DFT results

[LAK on r2SCAN geometries] In-Ga-Zn oxide (amorphous, 2:3:1 metal atomic ratio), O atom (bonded to 2 In, 1 Ga and 1 Zn; 2.98 Å from the defect) at an O vacancy holding one H (charge -1; as H on metal; the missing O was bonded to 2 In, 1 Ga and 1 Zn; nearest metals In at 2.1 Å, Zn at 2.1 Å, Ga at 2.3 Å, In at 2.9 Å and Ga at 3.4 Å) (remark: such values missed their lab check; a learned potential made the glass; it may ionize in a larger cell; metals trap two of the electrons, and in HSE06 such forms are almost never as stable as charge +1): quadrupole coupling C_Q of ¹⁷O = 4.90 MHz
[LAK on r2SCAN geometries] indium zinc oxide (amorphous, 2 In per 1 Zn), O atom (bonded to 2 In and 2 Zn at 1.93 to 2.30 Å), quenched structure 8, no defects (remark: such values missed their lab check; a learned potential made the glass; the sign means little, as η is near 1): quadrupole coupling C_Q of ¹⁷O = 2.55 MHz
[HSE06 on r2SCAN geometries] gallium zinc oxide (amorphous, 2 Ga per 1 Zn), O atom (bonded to 2 Ga and 1 Zn; 2.73 Å from the defect) at interstitial H (charge -1; as H on metal; nearest metals Ga at 1.6 Å, Ga at 2.7 Å, Zn at 2.8 Å, Zn at 3.0 Å and Ga at 3.0 Å) (remark: such values missed their lab check; a learned potential made the glass; usually not the lowest form at this charge; includes a lasting rearrangement of the glass): quadrupole coupling C_Q of ¹⁷O = 5.03 MHz
[r²SCAN] indium gallium oxide (amorphous, 1 In per 5 Ga), O atom (bonded to 3 Ga; 2.48 Å from the defect) at interstitial H (charge -1; as H on metal; nearest metals Ga at 1.6 Å, Ga at 1.9 Å, Ga at 2.6 Å, Ga at 2.9 Å and Ga at 3.0 Å) (remark: such values missed their lab check; a learned potential made the glass; usually not the lowest form at this charge): quadrupole coupling C_Q of ¹⁷O = 5.85 MHz, field-gradient asymmetry η = 0.71
[HSE06 on r2SCAN geometries] amorphous In-Ga-Zn oxide (In:Ga:Zn = 1:3:6), O atom (bonded to 1 In, 2 Ga and 1 Zn; to 1 In, 1 Ga and 2 Zn without the defect; 3.83 Å from the defect) at interstitial H (charge -1; as a hydroxyl; nearest metals Zn at 2.3 Å, Zn at 2.3 Å, Zn at 2.6 Å, Zn at 2.7 Å and In at 2.8 Å) (remark: such values missed their lab check; a learned potential made the glass; metals trap two of the electrons, and in HSE06 such forms are almost never as stable as charge +1): quadrupole coupling C_Q of ¹⁷O = -2.92 MHz
[LAK on r2SCAN geometries] indium zinc oxide (amorphous, 5 In per 1 Zn), O atom (bonded to 3 In and 1 Zn; 3.46 Å from the defect) at interstitial H (charge -1; as a hydroxyl; nearest metals In at 2.6 Å, In at 2.8 Å, In at 2.8 Å, In at 2.8 Å and In at 2.8 Å) (remark: such values missed their lab check; a learned potential made the glass; it may ionize in a larger cell; metals trap two of the electrons, and in HSE06 such forms are almost never as stable as charge +1; includes a lasting rearrangement of the glass): quadrupole coupling C_Q of ¹⁷O = 3.30 MHz
[HSE06 on r2SCAN geometries] indium gallium oxide (amorphous, 2 In per 1 Ga), O atom (bonded to 3 In and 1 Ga; 3.21 Å from the defect) at interstitial H (charge +1; as a hydroxyl; nearest metals Ga at 2.4 Å, In at 2.6 Å, Ga at 2.7 Å, In at 2.7 Å and Ga at 2.8 Å) (remark: such values missed their lab check; a learned potential made the glass; the sign means little, as η is near 1): quadrupole coupling C_Q of ¹⁷O = -1.69 MHz
[LAK on r2SCAN geometries] amorphous In-Ga-Zn oxide (In:Ga:Zn = 1:4:1), O atom (bonded to 3 Ga; 3.88 Å from the defect) at an O vacancy holding two H (charge +2; as one H on metal and a hydroxyl; the missing O was bonded to 2 Ga and 1 Zn; nearest metals Ga at 1.8 Å, Ga at 1.9 Å, Zn at 2.6 Å, Ga at 2.9 Å and Ga at 3.7 Å) (remark: such values missed their lab check; a learned potential made the glass): quadrupole coupling C_Q of ¹⁷O = 5.74 MHz
[LAK on r2SCAN geometries] In-Ga-Zn oxide (amorphous, 5:1:6 metal atomic ratio), O atom (bonded to 2 In and 1 Zn; to 3 In and 1 Zn without the defect; 2.80 Å from the defect) at an O vacancy with one H 2.4 Å away (charge -1; as H on metal; the missing O was bonded to 1 In and 2 Zn; the metals nearest to the vacant site are Zn at 1.5 Å, Zn at 1.6 Å, In at 2.4 Å, Zn at 2.8 Å and Zn at 2.9 Å) (remark: such values missed their lab check; a learned potential made the glass; it may ionize in a larger cell; metals trap two of the electrons, and in HSE06 such forms are almost never as stable as charge +1; the sign means little, as η is near 1): quadrupole coupling C_Q of ¹⁷O = 2.11 MHz
[LAK on r2SCAN geometries] In-Ga-Zn oxide (amorphous, 2:1:3 metal atomic ratio), O atom (bonded to 2 In and 1 Ga at 1.87 to 2.12 Å), quenched structure 4, no defects (remark: such values missed their lab check; a learned potential made the glass; the sign means little, as η is near 1): quadrupole coupling C_Q of ¹⁷O = 4.86 MHz
[HSE06 on r2SCAN geometries] amorphous In-Ga-Zn oxide (In:Ga:Zn = 3:2:1), O atom (bonded to 2 In and 1 Ga; 3.59 Å from the defect) at an O vacancy holding one H (charge -1; as H on metal; the missing O was bonded to 2 In and 2 Ga; nearest metals Ga at 1.6 Å, In at 2.1 Å, Ga at 2.2 Å, In at 2.8 Å and Zn at 3.4 Å) (remark: such values missed their lab check; a learned potential made the glass; it may ionize in a larger cell; metals trap two of the electrons, and in HSE06 such forms are almost never as stable as charge +1): quadrupole coupling C_Q of ¹⁷O = 5.11 MHz
[HSE06 on r2SCAN geometries] In-Ga-Zn oxide (amorphous, 3:1:1 metal atomic ratio), O atom (bonded to 2 In and 1 Zn; 2.91 Å from the defect) at an O vacancy (charge +2; the missing O was bonded to 3 In and 1 Zn; nearest metals In at 2.2 Å, In at 2.4 Å, Zn at 2.7 Å, In at 2.7 Å and Zn at 2.9 Å) (remark: such values missed their lab check; a learned potential made the glass): quadrupole coupling C_Q of ¹⁷O = 5.63 MHz
[r²SCAN] indium gallium oxide (amorphous, 3 In per 1 Ga), O atom (bonded to 3 In; 2.46 Å from the defect) at interstitial H (charge -1; as a hydroxyl; nearest metals In at 2.5 Å, In at 2.5 Å, In at 2.8 Å, In at 3.0 Å and In at 3.3 Å) (remark: such values missed their lab check; a learned potential made the glass; it may ionize in a larger cell; metals trap two of the electrons, and in HSE06 such forms are almost never as stable as charge +1; includes a lasting rearrangement of the glass): quadrupole coupling C_Q of ¹⁷O = 5.96 MHz, field-gradient asymmetry η = 0.01
[r2SCAN with semicore states] indium gallium oxide (amorphous, 1 In per 2 Ga), O atom (bonded to 2 In and 1 Ga at 1.99 to 2.14 Å), quenched structure 3, no defects (remark: such values missed their lab check; a learned potential made the glass): quadrupole coupling C_Q of ¹⁷O = 6.00 MHz
[r²SCAN] In-Ga-Zn oxide (amorphous, 2:1:2 metal atomic ratio), O atom (neighbours Ga at 1.84 Å (which has 4 O), Zn at 2.00 Å (4 O), Zn at 2.07 Å (3 O), Zn at 2.28 Å (4 O); 2.63 Å from the defect) at interstitial H (charge -1; as H on metal; nearest metals Zn at 1.7 Å, Zn at 1.7 Å, In at 3.2 Å, In at 3.2 Å and Zn at 3.5 Å) (remark: such values missed their lab check; a learned potential made the glass; usually not the lowest form at this charge): quadrupole coupling C_Q of ¹⁷O = 4.11 MHz, field-gradient asymmetry η = 0.79
[HSE06 on r2SCAN geometries] amorphous Ga-Zn oxide (Ga:Zn = 5:1), O atom (bonded to 2 Ga and 1 Zn; 3.08 Å from the defect) at interstitial H (charge -1; as H on metal; nearest metals Ga at 1.5 Å, Zn at 2.0 Å, Ga at 3.0 Å, Ga at 3.3 Å and Ga at 3.3 Å) (remark: such values missed their lab check; a learned potential made the glass; usually not the lowest form at this charge; includes a lasting rearrangement of the glass; the sign means little, as η is near 1): quadrupole coupling C_Q of ¹⁷O = -4.81 MHz
[r²SCAN] gallium zinc oxide (amorphous, 1 Ga per 5 Zn), O atom (neighbours Zn at 1.92 Å (which has 4 O), Zn at 1.94 Å (4 O), Zn at 1.98 Å (4 O); 2.41 Å from the defect) at interstitial H (charge -1; as H on metal; nearest metals Zn at 1.7 Å, Zn at 1.7 Å, Zn at 2.2 Å, Zn at 2.8 Å and Zn at 3.4 Å) (remark: such values missed their lab check; a learned potential made the glass; usually not the lowest form at this charge): quadrupole coupling C_Q of ¹⁷O = -3.03 MHz, field-gradient asymmetry η = 0.34
[HSE06 on r2SCAN geometries] amorphous InGaZnO4 (a-InGaZnO4), O atom (bonded to 1 In, 2 Ga and 1 Zn; 3.20 Å from the defect) at an O vacancy holding one H (charge -1; as H on metal; the missing O was bonded to 1 In, 1 Ga and 1 Zn; nearest metals Ga at 1.7 Å, Zn at 1.7 Å, In at 2.4 Å, Ga at 2.6 Å and In at 2.9 Å) (remark: such values missed their lab check; a learned potential made the glass; it may ionize in a larger cell; metals trap two of the electrons, and in HSE06 such forms are almost never as stable as charge +1): quadrupole coupling C_Q of ¹⁷O = 3.50 MHz
[LAK on r2SCAN geometries] indium zinc oxide (amorphous, 1 In per 2 Zn), O atom (bonded to 2 In and 2 Zn; 3.47 Å from the defect) at an O vacancy (charge 0; the missing O was bonded to 3 Zn; nearest metals Zn at 1.5 Å, Zn at 1.7 Å, Zn at 1.7 Å, Zn at 2.9 Å and Zn at 3.2 Å) (remark: such values missed their lab check; a learned potential made the glass; the sign means little, as η is near 1): quadrupole coupling C_Q of ¹⁷O = -2.78 MHz
[LAK on r2SCAN geometries] indium zinc oxide (amorphous, 1 In per 3 Zn), O atom (neighbours Zn at 1.99 Å (which has 3 O), Zn at 2.06 Å (4 O), In at 2.12 Å (5 O), In at 2.19 Å (6 O); 2.0 Å from the defect) at an O vacancy (charge 0; the missing O was bonded to 3 In and 1 Zn; nearest metals In at 1.8 Å, In at 2.0 Å, Zn at 2.5 Å, In at 2.7 Å and In at 3.5 Å) (remark: such values missed their lab check; a learned potential made the glass; it may ionize in a larger cell): quadrupole coupling C_Q of ¹⁷O = -2.99 MHz, field-gradient asymmetry η = 0.62
[LAK on r2SCAN geometries] gallium zinc oxide (amorphous, 1 Ga per 1 Zn), O atom (bonded to 1 Ga and 2 Zn; 3.36 Å from the defect) at interstitial H (charge -1; as H on metal; nearest metals Zn at 1.6 Å, Zn at 2.0 Å, Zn at 3.2 Å, Ga at 3.2 Å and Zn at 3.5 Å) (remark: such values missed their lab check; a learned potential made the glass; usually not the lowest form at this charge; the sign means little, as η is near 1): quadrupole coupling C_Q of ¹⁷O = -4.43 MHz
[HSE06 on r2SCAN geometries] indium zinc oxide (amorphous, 1 In per 5 Zn), O atom (bonded to 1 In and 3 Zn; 3.06 Å from the defect) at an O vacancy (charge 0; the missing O was bonded to 1 In and 3 Zn; nearest metals Zn at 1.7 Å, Zn at 1.9 Å, Zn at 2.0 Å, In at 2.6 Å and Zn at 3.1 Å) (remark: such values missed their lab check; a learned potential made the glass; it may ionize in a larger cell): quadrupole coupling C_Q of ¹⁷O = 2.02 MHz
[r2SCAN with semicore states] gallium zinc oxide (amorphous, 1 Ga per 2 Zn), O atom (bonded to 1 Ga and 3 Zn at 1.94 to 2.06 Å), quenched structure 3, no defects (remark: such values missed their lab check; a learned potential made the glass): quadrupole coupling C_Q of ¹⁷O = -2.64 MHz
[LAK on r2SCAN geometries] indium gallium oxide (amorphous, 1 In per 1 Ga), O atom (bonded to 3 In and 1 Ga; 2.65 Å from the defect) at an O vacancy with one H 3.2 Å away (charge -1; as H on metal; the missing O was bonded to 3 In and 1 Ga; the metals nearest to the vacant site are Ga at 1.7 Å, In at 1.8 Å, In at 2.5 Å, Ga at 3.6 Å and Ga at 3.7 Å) (remark: such values missed their lab check; a learned potential made the glass; metals trap two of the electrons, and in HSE06 such forms are almost never as stable as charge +1): quadrupole coupling C_Q of ¹⁷O = -1.83 MHz